Calculated properties

r2SCAN run on triclinic Sr2RhIrO8 (space group P-1) (remark: without LO-TO splitting) finished: highest Γ-point phonon frequency = 780 1/cm
r²SCAN+U run on monoclinic Y2Be2FeSi2O10 (space group P21/c) finished: vibrational free energy at 50 K = 89 meV per atom, vibrational free energy at 100 K = 89 meV per atom, vibrational free energy at 200 K = 83 meV per atom, vibrational free energy at 298 K = 71 meV per atom, vibrational free energy at 600 K = 4 meV per atom, vibrational free energy at 1000 K = -137 meV per atom